{"formula": "B1 YN", "case": "(110) surface, film 15.6 angstroms in thickness", "xc": "PBE", "E_vac − E_F [eV]": 2.73}
{"formula": "orthorhombic Ir1 Pd1 Si2", "sg": "Pmn2_1", "case": "(100) surface, film 5.3 angstroms in thickness", "xc": "PBEsol", "E_vac − E_F [eV]": 4.88}